[LAK on r2SCAN geometries] InGaZnO4 (R3m) with Al on 6.25% of the Zn sites (7.7×10²⁰ cm⁻³), crystal with Ga and Zn in separate layers, periodic array of neutral dopants, at the undoped r2SCAN lattice, no spin-orbit coupling (remark: not checked against measurements): calculated host Eg without dopants = 1.978 eV
[HSE06] beta-silicon nitride, V_Si–O_i, charge -3, spin 1/2, about Cs symmetry, nucleus: N with 2 Si at 1.61 to 1.62 Å, 2.71 Å from the atom with the most spin, mean of 2 alike: spin-up minus spin-down p occupation in the atom's PAW sphere = 0.010 electrons
[RPBE] surface Si vacancy on Si-terminated OsSi(111) (CsCl structure), without reconstruction, thermodynamically most stable termination (remark: not checked against measurements; this ideal face wouldn't be stable in equilibrium): E_f,eff (300 °C, stoichiometric bulk reference) = 1.69 eV
[PBEsol] wurtzite AlN co-doped with Ca (16.7% of cation sites) and Ta (8.33% of cation sites), fully relaxed, single Al36Ca8Ta4N48 SQS (remark: the same calculation in r2SCAN+rVV10 missed its lab check): electromechanical coupling factor kt² = 11.2 %
[scalar-relativistic ωB97M-V] an isolated pair of neutral Si and Sc atoms, lowest electronic state found, classical scattering by the repulsive part of the potential, by centre-of-mass energy (remark: not checked against measurements): momentum-transfer cross section at 100 eV = 3.26 Å², momentum-transfer cross section at 300 eV = 1.85 Å², momentum-transfer cross section at 1000 eV = 0.800 Å², momentum-transfer cross section at 3000 eV = 0.352 Å²
[HSE06 on r2SCAN geometries] silicon [Fd-3m, cubic], cleavage fracture on a (111) plane decorated with Bi_Si substitutional defects, Bi coverage 1.95 atoms nm⁻² or 1 per 4 primitive 1×1 cells, no net cell charge, cleavage through a 2.36 Å interlayer gap (remark: not checked against measurements; may depend on the slab's thickness; less certain, as the guest may lift the face's reconstruction): relaxed ΔW_sep per Bi atom (bulk-to-surface E_seg, negative if embrittling) = -2.27 eV, relative change in relaxed cleavage energy compared with the pristine crystal = -23.2 %, Griffith work of fracture after relaxation (both fracture surfaces together) = 2.35 J/m^2
[DD-PBE0] V_O defect in amorphous In-Ga-Zn oxide, In/Ga/Zn = 10/1/1 (remark: a learned potential made the glass; not checked against measurements): standard deviation over samples of the long-range migration barrier from the deepest site, charge +2 = 0.09 eV
[transition-state theory on rev-vdW-DF2//r2SCAN+rVV10] otherwise H-covered (11-20) surface of 4H-SiC, reaction H2O(g) → OH* + H* (dissociative adsorption; OH goes to the Si atom and H to the C atom) at two bonded surface atoms (bare Si and bare C), A = 1.07 nm² per surface cell (remark: r2SCAN+rVV10 missed its lab check on barriers): log10 of the reaction rate per free site in s⁻¹ from the gas at 1 Torr and 1350 °C = 4.6, log10 of the reaction rate per free site in s⁻¹ from the gas at 1 Torr and 1600 °C = 4.4
[RPBE//r2SCAN+rVV10] Cl-covered Si(001)-2×1, with one P atom just under the site, reaction SiH4(g) + Cl* → H* + SiH3Cl(g) (exchange with a surface group; the two bonds swap partners) at a surface Si atom, A = 2.36 nm² per surface cell (remark: not checked against measurements; includes a rearrangement after desorption): energetic span δE, max(Ej − Ei) with state j after state i, desorption included = 2.00 eV
[HSE06] Zn/O co-substituted wurtzite Al0.67Sc0.33N (2.08% of cation sites Zn, 2.08% of anion sites O), fully relaxed, single Al31Sc16ZnN47O SQS (remark: this method missed its lab check): calculated band gap (counting any defect levels) = 4.49 eV
[transition-state theory on optB88-vdW//r2SCAN+rVV10] bare Cu(111), reaction [C6H6N]* + Hf(OtBu)4 → OtBu* + [C6H6N]Hf(OtBu)3 (Hf(OtBu)4 = tetrakis(tert-butoxo)hafnium) at a full inhibitor layer of aniline (bound by aniline → C6H6N* + ½ H2; 5.4 per nm²), 1.48 nm² cell, gas at 10 Pa (remark: not checked against measurements; a surface atom is drawn up, over an unknown barrier; an inhibitor lifts off the surface, over an unknown barrier; an unconfirmed saddle; with estimated vibrations): log10 of the net turnover frequency in s⁻¹ at 150 °C, neglecting competing reactions = -19.9, log10 of the net turnover frequency in s⁻¹ at 250 °C, neglecting competing reactions = -17.8, log10 of the net turnover frequency in s⁻¹ at 350 °C, neglecting competing reactions = -14.8
[ωB97M-V/SMD//B3LYP-D4] wet-etch step in which aqueous HF2⁻ cleaves Ge(OH)3-Cl at the Ge-Cl bond, 3 additional explicit water molecules, 1 M etchant, associative mechanism (remark: this method missed its lab check): electronic energy ΔE of the prereaction complex referenced to the free reactants = -65.2 kJ/mol, ΔEel(separated reactants → TS1, Ge–F formation + H transfer) = -51.0 kJ/mol, electronic energy of INT (adduct) relative to infinitely separated reactants = -79.1 kJ/mol, ΔE(TS2, Ge–Cl cleavage) relative to separated reactants = -74.1 kJ/mol, product complex (PC) electronic energy relative to infinitely separated reactants = -103.5 kJ/mol
[r2SCAN+rVV10] a Si dangling bond (backed by three O) near the interface of SiO2 on Si(110), 4.3 Å into the amorphous SiO2 from interface 2, total charge 0, reaction: Si• + H2 → Si-H + H (remark: one path at one site in one model; the reactants have a lower arrangement; the same calculation in HSE06 missed its lab check): ΔEIS vs. DB⁰ + H2(g) = 0.22 eV
[r2SCAN+rVV10] a 6-atom Pt cluster on bare α-Al2O3(0001), lowest form found, unreacted with the surface (remark: this method missed its lab check): binding energy per atom relative to isolated adatoms (positive = bound) = 1.93 eV, ΔE for detaching one adatom to infinite separation on the surface = 2.76 eV, E_f/atom, referenced to the bulk metal = 1.73 eV, cohesive energy per atom of the adsorbed cluster, including its bonding to the surface, vs. free atoms (positive = bound) = 4.38 eV, E_4 + E_2 − EN (adsorbed clusters, N the total number of atoms) = 2.88 eV, E_3 + E_3 − EN (adsorbed clusters, N the total number of atoms) = 2.99 eV
[RPBE//rev-vdW-DF2] the reaction HCO* → CO* + H* on Si-terminated C49-TiSi2(021) (axes a < c < b) (remark: not checked against measurements): ΔE_rxn (species adsorbed separately) = -0.14 eV
[r2SCAN-D4//PBE0-D3(BJ)] gas-phase reaction BMe2(Me-amd) → BMe(Me-amd) + Me, Me-amd: N,N'-dimethylacetamidinato (remark: not checked against measurements): bond dissociation enthalpy, ΔH_298 = 310.1 kJ/mol
[LDA on r2SCAN+rVV10 geometries] isolated slab with 5 metal-atom layers built from bulk non-polar Pbcn ZrO2 in the (111) orientation, planes indexed using lattice constants 5.0, 5.6, 5.2 Å, after adsorption of 4 H2O on each face of the 48 Å² cell (remark: the same calculation in r2SCAN+rVV10 missed its lab check; the Pbcn crystal isn't quite a minimum): surface energy γ (mean of both faces, relative to the crystal and free H2O at 0 K) = -0.65 J/m^2, E_ads per H2O on the clean slab (negative if exothermic) = -1.579 eV
[rev-vdW-DF2//r2SCAN+rVV10] H2S adsorption on fluorinated β-Ga2O3(010) (2.9 F_t and 8.7 F_br per nm²), coverage 0.73 × 10¹⁴ cm⁻², molecular state (remark: not checked against measurements; the surface is metastable, as it has a lower form): adsorbate binding energy Eb (more negative = stronger binding) = -1.13 eV
[r2SCAN+rVV10] a free-standing (011) film of 8 cation layers cut from monoclinic (P21/c) HfO2, at -1.5% biaxial strain, bare (remark: not checked against measurements): mean cation–anion bond length in cation layer 1 (numbered from the surface, average of the two faces) = 2.061 angstrom, mean cation–anion bond length in cation layer 2 (numbered from the surface, average of the two faces) = 2.102 angstrom, mean cation–anion bond length in cation layer 3 (numbered from the surface, average of the two faces) = 2.120 angstrom, mean cation–anion bond length in cation layer 4 (numbered from the surface, average of the two faces) = 2.119 angstrom
[scalar-relativistic r2SCAN] isolated neutral Na–Cu atom pair, different orbitals for different spins, lowest state found: Nα − Nβ at R = 0.15 Å = 2, Nα − Nβ at R = 0.2 Å = 2, Nα − Nβ at R = 0.25 Å = 2, Nα − Nβ at R = 0.3 Å = 0.00, Nα − Nβ at R = 0.35 Å = 0.00, Nα − Nβ at R = 0.4 Å = 0.00
[HSE06] trigonal Te [P3121], C on Te's site, with the pure elements as reservoirs (remark: an unsure finite-size correction; not checked against measurements): defect formation energy with EF halfway between the VBM and CBM = 4.28 eV, stable charge state q at midgap EF = -2 e, defect formation energy of the 0 charge state for EF at the valence band edge = 4.42 eV, defect formation energy of the -1 charge state for EF at the valence band edge = 4.64 eV, defect formation energy of the -2 charge state for EF at the valence band edge = 5.00 eV
[HSE06 on r2SCAN geometries] indium(III) nitride [P63mc, hexagonal], interstitial copper atom at an I₁-type stacking fault on (0001), charge state +1 (remark: not checked against measurements): minimum segregation energy over sites in the planar fault, for the side of the polar fault on which the defect has the lower energy, negative if bound to the fault = -0.160 eV
[transition-state theory on ωB97M(2)//PBE0-D3(BJ)] the gas-phase reaction TeHPh → Te + C6H6 (remark: not checked against measurements; the products need a change of spin): base-10 logarithm of the high-pressure limiting rate constant (in s⁻¹) at 200 °C = -2.5, base-10 logarithm of the high-pressure limiting rate constant (in s⁻¹) at 300 °C = 0.2, base-10 logarithm of the high-pressure limiting rate constant (in s⁻¹) at 400 °C = 2.1
[r2SCAN with HSE06 band edges] Al7GaN8 [Cm, monoclinic], H_N defect, ordered alloy, Wyckoff 4b, NN: 3 Al + 1 Ga, d_avg = 1.90 Å (remark: such peaks were too low in GaN): emission peak energy for radiative hole capture in charge state 0 = 1.82 eV
[r2SCAN + transition-state theory with a kT/h prefactor] oxygen vacancy near the a-HfO2/a-InGa3Zn2O8 interface, 6.3 Å into the amorphous InGa3Zn2O8 from interface 2, total charge +1, reaction: H in the O vacancy → the vacancy + H on a nearby anion (remark: one path at one site in one model; not checked against measurements): common logarithm of the forward rate coefficient in s⁻¹, with zero-point correction, at 125 °C = -1.9, common logarithm of the forward rate coefficient in s⁻¹, with zero-point correction, at 400 °C = 4.4, log10 of the ZPE-corrected reverse rate constant in s⁻¹ at 125 °C = -8.5, log10 of the ZPE-corrected reverse rate constant in s⁻¹ at 400 °C = 0.5
[PBEsol] scandium monosilicide [Cmcm, orthorhombic], V_ScV_Si (remark: not checked against measurements): binding energy (Si vacancy and Sc vacancy, energy cost of separating the pair) = 0.82 eV
[HSE06] gallium(III) nitride, K_Ga defect, spin state with total moment 1 μB for defect charge +1 and 2 μB for defect charge 0 (remark: the spin is unsure; may be a broken-symmetry spin state; such values missed their lab check): reorganisation energy λ for q = +1, starting at the q = 0 equilibrium geometry = 0.60 eV, Huang–Rhys factor in charge state +1, starting from the geometry of charge state 0 = 16, effective phonon energy at charge +1, +1/0 configuration coordinate = 31 meV, reorganisation energy λ for q = 0, starting at the q = +1 equilibrium geometry = 0.57 eV, Huang–Rhys factor in charge state 0, starting from the geometry of charge state +1 = 15, effective phonon energy at charge 0, +1/0 configuration coordinate = 33 meV
[CCSD(T)//ωB97X-D3(BJ)] gas-phase dissociation GeH3(OiPr) → GeH2(OiPr) + H (remark: not checked against measurements): bond strength (BDE, 0 K) = 3.53 eV
[B2GP-PLYP-D3(BJ)//ωB97X-D3(BJ)] neutral loss of H2O on electron ionization of gaseous CoCl2(OH2) (products: CoCl2⁺ + H2O + 2 e⁻) (remark: not checked against measurements): thermochemical reaction threshold ΔE(0 K) = 11.33 eV
[detailed balance with unit sticking on optB88-vdW//rev-vdW-DF2] CH3OH adsorbed on N/Ti-terminated TiN(100) (remark: the same calculation in rev-vdW-DF2 missed its lab check on binding energies): log10 of the rate constant for desorption in s⁻¹ at 200 °C = 8.6, log10 of the rate constant for desorption in s⁻¹ at 300 °C = 9.8, log10 of the rate constant for desorption in s⁻¹ at 400 °C = 10.7
[r2SCAN] amorphous InGaZnO4, Ga atom (bonded to 4 O; 3.52 Å from the defect) at an O vacancy holding one H (charge -1; as H on metal; the missing O was bonded to 3 In and 1 Zn; nearest metals Zn at 1.6 Å, In at 1.9 Å, In at 2.4 Å, In at 2.4 Å and Ga at 3.5 Å) (remark: not checked against measurements; a learned potential made the glass; metals trap two of the electrons, and in HSE06 such forms are almost never as stable as charge +1; without the cell's charged background, about 0.2 eV higher per unit of positive charge; with the core hole its sign may differ): initial-state Ga 1s core-level binding energy shift relative to the Ga average in the defect-free film = -0.45 eV, initial-state Ga 1s core-level shift (CLS) from the same atom's binding energy in the pristine structure = -0.03 eV
[a collision-limit estimate on ωB97M-V//PBE0-D3(BJ)] gas-phase reaction RuO3 → RuO2 + O (remark: not checked against measurements; unsure, as CCSD(T) disagrees): log₁₀ of the upper-bound high-pressure-limit rate coefficient in s⁻¹ at 200 °C = -24.2, log₁₀ of the upper-bound high-pressure-limit rate coefficient in s⁻¹ at 300 °C = -17.0, log₁₀ of the upper-bound high-pressure-limit rate coefficient in s⁻¹ at 400 °C = -11.9